Simulation summary

We ran LDA on cubic BaNbO3 and found that its bulk modulus is 200 GPa.

We ran PET-OMat-S (machine-learned potential) on tetragonal TaIrAl (I4mm) and found that its bulk modulus is 201 GPa.

When tetragonal Ir2InCd (P4/mmm) is calculated with HSE06, the bulk modulus is 189 GPa.

When Zr3Sc3Ru2Au4 (I4/mmm) is calculated with r2SCAN, the bulk modulus is 143 GPa.

We ran PBEsol on tetragonal FeNi2Cu (P4/mmm) and found that its bulk modulus is 199 GPa.

We ran PBEsol on tetragonal NaGaS2 (I4/mcm) and found that its bulk modulus is 33 GPa.

We ran PET-OMAD-S (machine-learned potential) on tetragonal Cs2MgGeTe4 (I-42m) and found that its bulk modulus is 18 GPa.

When monoclinic CdHgZn2TeSe3 (Cm) is calculated with Stillinger-Weber (force field), the bulk modulus is 60 GPa.

When Cd2Sn2P3Sb (C2) is calculated with PBEsol, the bulk modulus is 57 GPa.

When tetragonal Pt4Cu (I4/mmm) is calculated with PET-OMat-S (machine-learned potential), the bulk modulus is 214 GPa.

When orthorhombic Ge8SiC (Imm2) is calculated with PBEsol, the bulk modulus is 81 GPa.

We ran PET-OMat-S (machine-learned potential) on RuW2AlN4 (P3m1) and found that its bulk modulus is 230 GPa.

When tetragonal V3Ta2TiC6 (P4mm) is calculated with PBEsol, the bulk modulus is 315 GPa.

When Cs6B2AsP3 (P1) is calculated with MACE-MPA-0 (machine-learned potential), the bulk modulus is 12 GPa.

We ran PET-OMAD-S (machine-learned potential) on orthorhombic distrontium copper trioxide (Sr2CuO3) (Immm) and found that its bulk modulus is 103 GPa.

We ran PET-OMat-S (machine-learned potential) on hexagonal TiPdSi (P63mc) and found that its bulk modulus is 143 GPa.

When tetragonal calcium disulphide (CaS2) (I4/mcm) is calculated with r2SCAN, the bulk modulus is 60 GPa.

We ran MACE-MPA-0 (machine-learned potential) on orthorhombic CdHg2ZnTe4 (Amm2) and found that its bulk modulus is 36 GPa.

We ran PBEsol on tetragonal CdIn2GeN4 (I-42m) and found that its bulk modulus is 146 GPa.

When trigonal CsCaSbCl6 (P312) is calculated with PBEsol, the bulk modulus is 13 GPa.

When hexagonal Mg3PtGa3Ge2 (P-62m) is calculated with HSE06, the bulk modulus is 81 GPa.

When rhombohedral CuInSi2O6 (R32) is calculated with SevenNet-0 (machine-learned potential), the bulk modulus is 195 GPa.

We ran PBEsol on PtRh (Pmmn) and found that its bulk modulus is 293 GPa.

We ran HSE06 on orthorhombic WPt (Pmma) and found that its bulk modulus is 333 GPa.

We ran SevenNet-0 (machine-learned potential) on orthorhombic Mg2Cd2ZnSe5 (Imm2) and found that its bulk modulus is 47 GPa.

We ran PET-OMAD-S (machine-learned potential) on orthorhombic TaPtSi (Pnma) and found that its bulk modulus is 214 GPa.

We ran SevenNet-0+D3(BJ) (machine-learned potential) on monoclinic La2Pb2S3OCl2 (Pm) and found that its bulk modulus is 20 GPa.

We ran PET-OMAD-S (machine-learned potential) on tetragonal BaCaCu (I4mm) and found that its bulk modulus is 21 GPa.

When orthorhombic Fe6Al3V2Si (Cmmm) is calculated with MACE-MPA-0 (machine-learned potential), the bulk modulus is 190 GPa.

We ran PET-OMat-S (machine-learned potential) on cubic NbIrCuAl (F-43m) and found that its bulk modulus is 192 GPa.

When trigonal K2La2SSe3 (P3m1) is calculated with SevenNet-0+D3(BJ) (machine-learned potential), the bulk modulus is 37 GPa.

When CaAg2Ga3 (P6/mmm) is calculated with PET-MAD-S 1.6 (machine-learned potential), the bulk modulus is 69 GPa.